Computed values

Calculations on Cu3Au-type MnNi3 (uniaxial strain ∥ [111]: +2%, transverse dimensions constant) with MACE-MPA-0 (machine-learned potential) yield an energy relative to the unstrained cell of 4.891 meV/atom and a uniaxial stress, positive in tension of 6.698 GPa. Calculations on Hg5Zn3S7Se (space group P3m1, trigonal) (under biaxial strain of -1.5% in the (11-20) plane) with PET-MAD-S 1.6 (machine-learned potential) yield an energy relative to the unstrained cell of 2.828 meV/atom and a mean in-plane stress, positive in tension of -1.250 GPa.